Calculated properties

Ba5Bi2P in P-1 by DFT-HSE06 -> density of states within about 0.4 eV of the Fermi energy 0.503 states/eV per atom
Y4SbBi3 in P2/c by HISS -> density of states within about 0.4 eV of the Fermi energy 0.082 states/eV per atom
Zr5TiN in Cm by DFT-PBEsol -> density of states within about 0.4 eV of the Fermi energy 0.998 states/eV per atom, mixing energy relative to Zr$_6$N and Ti$_6$N in the P$\bar{3}$1m structure 25.17 meV atom⁻¹
NaCu$_3$V$_4$O$_{12}$ in Im$\bar{3}$, cubic, substitutional Ni impurity at the Cu site, 1 of 6 replaced by DFT-PBEsol -> density of states within about 0.4 eV of the Fermi energy 0.416 states/eV per atom, electron spin polarization in an energy window around E$_F$ -8.61 %, net spin magnetic moment per cell 0.621 μ_B, largest atomic spin magnetic moment 0.363 μ_B
In3Bi3Se8 in R-3m by DFT (LDA) -> density of states within about 0.4 eV of the Fermi energy 0.244 states/eV per atom
Fe$_2$AlGe in Pm$\bar{3}$m, cubic by DFT-PBEsol -> density of states within about 0.4 eV of the Fermi energy 0.915 states/eV per atom
Sr$_4$Zn in Pm$\bar{3}$m, cubic by DFT-r2SCAN -> density of states within about 0.4 eV of the Fermi energy 1.259 states/eV per atom
Sc$_2$RhGa$_8$ in Cmmm, orthorhombic, neutral vacancy on the Ga sublattice (site 2 of 3), 33-atom simulation cell by r²SCAN-L -> density of states within about 0.4 eV of the Fermi energy 0.347 states/eV per atom
Nb$_{14}$WMn in P4/mmm, tetragonal by DFT-PBEsol -> density of states within about 0.4 eV of the Fermi energy 1.187 states/eV per atom
TiMo$_2$Al$_2$ in P4/mbm, tetragonal, neutral vacancy on the Al sublattice, 30-atom simulation cell by r²SCAN+SOC -> density of states within about 0.4 eV of the Fermi energy 0.425 states/eV per atom
Ta$_7$Nb$_5$ in Cmmm, orthorhombic, substitutional Zr impurity at the Nb site (site 3 of 3), 1 of 10 replaced by r²SCAN+SOC -> density of states within about 0.4 eV of the Fermi energy 1.343 states/eV per atom
Au2Ag3Zn6 in C2/m by optB86b-vdW (remark: doubtful) -> density of states within about 0.4 eV of the Fermi energy 0.302 states/eV per atom
Ti$_3$Rh$_2$Au in P4/mmm, tetragonal, substitutional Zr impurity at the Ti site (next to 8 Rh and 4 Ti), 1 of 12 replaced by DFT-r2SCAN -> density of states within about 0.4 eV of the Fermi energy 0.906 states/eV per atom, electron spin polarization in an energy window around E$_F$ 7.01 %, net spin magnetic moment per cell 5.85 μ_B, largest atomic spin magnetic moment 0.749 μ_B
W$_3$CrB$_4$ in P1, triclinic, substitutional C impurity at the B site (site 4 of 4), 1 of 16 replaced by DFT-HSE06 (remark: doubtful: the cell isn't fully relaxed) -> density of states within about 0.4 eV of the Fermi energy 0.296 states/eV per atom
In$_2$Al$_2$N$_3$P in P3m1, trigonal, neutral P-on-In antisite defect (4-fold site), 32-atom simulation cell by DFT-PBEsol -> density of states within about 0.4 eV of the Fermi energy 0.113 states/eV per atom
Hf$_2$FeIn in P4/mmm, tetragonal by WC -> density of states within about 0.4 eV of the Fermi energy 0.896 states/eV per atom
Ti$_4$Co$_7$Ge$_6$ in Im$\bar{3}$m, cubic by DFT-r2SCAN -> density of states within about 0.4 eV of the Fermi energy 0.727 states/eV per atom
Ag$_5$Al$_7$ in Pm, monoclinic by DFT-HSE06 -> density of states within about 0.4 eV of the Fermi energy 0.247 states/eV per atom
LaNiCu$_2$ in P6$_3$/mmc, hexagonal, substitutional Y impurity at the La site, 12.5% Y substitution by DFT-r2SCAN -> density of states within about 0.4 eV of the Fermi energy 0.681 states/eV per atom
Pt3ZnPb2 in Cmcm by DFT-HSE06 -> density of states within about 0.4 eV of the Fermi energy 0.307 states/eV per atom
Pt$_2$CuAl in P4/mmm, tetragonal by r²SCAN+SOC -> density of states within about 0.4 eV of the Fermi energy 0.211 states/eV per atom
CoAu$_2$CuSn$_4$ in P3m1, trigonal by DFT-r2SCAN -> density of states within about 0.4 eV of the Fermi energy 0.455 states/eV per atom
Zr$_2$Pd$_9$Ge in P4/mmm, tetragonal, neutral Zr-on-Pd antisite defect (site 4 of 4), 24-atom simulation cell by DFT-r2SCAN -> density of states within about 0.4 eV of the Fermi energy 0.345 states/eV per atom
Hf2Si in I4/mcm, Ru substituting for Hf, 1 in 16 by OFR2 -> density of states within about 0.4 eV of the Fermi energy 0.513 states/eV per atom